Simulation summary

Hf₂CuSi₄ (Cmcm, #63) by r2SCAN → enthalpy of formation -0.52 eV atom⁻¹
Sr₂₃Ni₂₄TiO₇₂ (P1, #1) by r2SCAN+U → volume per atom 12.1 Å³ per atom